First-principles data

Nb4Ir4Ga2BiSb in I-4, tetragonal | r2SCAN | formation energy -0.58 eV/atom
RhClI2 in C2/m, monoclinic | r2SCAN (remark: doubtful: it includes the strain energy of another functional's geometry) | formation energy -0.64 eV/atom
Sr2Ag3In6 in P-62m, hexagonal | PET-MAD-S 1.6 (machine-learned potential) | formation energy -0.35 eV/atom
Hf2TeS3Cl4 in Cm, monoclinic | r2SCAN+D3(BJ) | formation energy -1.59 eV/atom
MnFe4Ni2Ga in Amm2, orthorhombic | PBEsol (remark: doubtful) | formation energy -0.08 eV/atom
Ca3N2 in P-3m1, trigonal | SevenNet-l3i5+D3(BJ) (machine-learned potential) | formation energy -0.88 eV/atom [measured: Ca3N2 (Ia-3): formation enthalpy -103.2 kcal/mol]
NiTa2S6 in C2/m, sheet, 1 layer | HSE06+D3(BJ) (remark: doubtful: it includes the strain energy of another functional's geometry) | formation energy -0.96 eV/atom
Rb2TcCl2I4 in C2/m | LDA (remark: doubtful: it includes the strain energy of another functional's geometry) | formation energy -1.30 eV/atom
HfZrNb4Mo2B8 in P2/m, monoclinic | PBEsol | formation energy -0.53 eV/atom
Cs2CeI6 in Fm-3m, cubic | HSE06 (remark: doubtful: it includes the strain energy of another functional's geometry) | formation energy -1.62 eV/atom
RbMgRhCl6 in P312 | r2SCAN+D3(BJ)-ATM+SOC (remark: doubtful: it includes the strain energy of another functional's geometry) | formation energy -1.66 eV/atom
h-WO3 in P6_3/mcm, hexagonal | r2SCAN+rVV10 | formation energy -2.30 eV/atom [measured: WO3 (P21/c): formation enthalpy -201.45 kcal/mol (298 K, yellow form)]
Ir4MgCd2Si in Amm2 | PBEsol | formation energy -0.11 eV/atom
MnRh5Cu2 in I4/mmm, tetragonal | PET-OMat-S (machine-learned potential) | formation energy -0.03 eV/atom
SnHg3S4 in P-43m | PET-OMat-S (machine-learned potential) | formation energy -0.13 eV/atom
CaZn2Sn2 in I4/mmm, tetragonal | OFR2 (remark: doubtful: it includes the strain energy of another functional's geometry) | formation energy -0.27 eV/atom